| crystal | system | theory | remark | result |
|---|---|---|---|---|
| bare Ru(0001) | Cl atom (bonded to Mo, and to 2 Ru of the surface; one of 2 alike) of intact adsorbed MoCl5, coverage 0.99 per nm² | PBEsol ΔSCF on r2SCAN+rVV10 geometries | its lab check passed, but had no case like this | core-level Cl 2p3/2 binding energy (from the Fermi level, calibrated to one measured line) 198.94 eV |
| clean (110) surface of molybdenum | Cl atom (in ClMo; bonded to Mo) of reacted MoCl5 (split into ClMo (on Mo) and 4 × Cl (on Mo)), adsorbed at a surface density of 0.89 × 10¹⁴ per cm² | PBEsol ΔSCF on r2SCAN+rVV10 geometries | its lab check passed, but had no case like this; other products may be lower; a charge-transfer final state, so the main line may lie higher | core-level Cl 2p3/2 binding energy (from the Fermi level, calibrated to one measured line) 197.98 eV |
| alpha-quartz SiO2(0001) bearing 9.7 geminal silanol groups per square nanometer | Cl atom (bonded to Hf; one of 4 alike) of intact adsorbed HfCl4, adsorbed at a surface density of 0.70 × 10¹⁴ per cm² | HSE06 ΔSCF on r2SCAN+rVV10 geometries | its lab check passed, but had no case like this | core-level Cl 2p3/2 binding energy (from the vacuum level of the adsorbate-free surface, calibrated to one measured line) 204.20 eV |
| clean (111) surface of iridium | Cl atom (bonded to Mo, and to Ir of the surface; Cl-Mo 2.72 Å, Cl-surface Ir 2.38 Å) of intact adsorbed MoO2Cl2, adsorbed at a surface density of 0.98 × 10¹⁴ per cm² | RPBE ΔSCF on r2SCAN+rVV10 geometries | its lab check passed, but had no case like this; partly dissociated, with a bond stretched by over 18%; at best metastable, as a reacted form is lower | core-level Cl 2p3/2 binding energy (from the Fermi level, calibrated to one measured line) 197.74 eV |
| p(2×2) asymmetric-dimer reconstruction of clean Si(100) | Cl atom (bonded to Si; one of 2 alike) of intact adsorbed SiCl2, adsorbed at a surface density of 0.85 × 10¹⁴ per cm² | r2SCAN ΔSCF on r2SCAN+rVV10 geometries | its lab check passed, but had no case like this; at best metastable, as a reacted form is lower | core-level Cl 2p3/2 binding energy (from the vacuum level of the adsorbate-free surface, calibrated to one measured line) 204.42 eV |
| amorphous InGaZnO4 with 6.9 OH groups/nm² | Cl atom (in ClH2Si; bonded to Si) of reacted SiH2Cl2 (split into ClH2Si (on O) and Cl (on Ga)), adsorbed at a surface density of 0.86 × 10¹⁴ per cm² | PBEsol ΔSCF on r2SCAN+rVV10 geometries | its lab check passed, but had no case like this; one small patch, and a learned potential made the glass; the surface is metastable, as it has a lower form; other products may be lower | core-level Cl 2p3/2 binding energy (from the vacuum level of the adsorbate-free surface, calibrated to one measured line) 204.52 eV |
| β-Si3N4(0001) with 6.0 NH2 and 6.0 NH per nm² | Cl atom (in BClH2N; bonded to B) of the adsorbed product of the step N-BCl2* + NH3 → N-BCl(NH2)* + HCl (earlier: BCl3 binds at N-H and loses Cl as HCl), coverage 0.67 per nm² | PBEsol ΔSCF on r2SCAN+rVV10 geometries | its lab check passed, but had no case like this; the product may have lower forms | core-level Cl 2p3/2 binding energy (from the vacuum level of the adsorbate-free surface, calibrated to one measured line) 203.62 eV |
| bare W(110) | Cl atom (in BCl; bonded to B) of reacted BCl3 (split into BCl (on W) and 2 × Cl (on W)), coverage 0.88 per nm² | r2SCAN ΔSCF on r2SCAN+rVV10 geometries | its lab check passed, but had no case like this; other products may be lower | core-level Cl 2p3/2 binding energy (from the Fermi level, calibrated to one measured line) 198.43 eV |